r²SCAN+rVV10 predicts that the pristine monoclinic ZrO$_2$($\bar{1}$11) slab after adding 6.8 HBr per nm² as adsorbate (cell area 1.33 nm²) (remark: a rebuilt layer, which a real surface needn't reach; from a provisional projection) has a ⟨ICOHP⟩ of intact O–Zr back bonds, before modification, surface O sites taking up 1 added H of -3.96 eV and a mean ICOHP of the intact O–Zr back bonds after modification, for surface O bonded to 1 added H of -3.05 eV.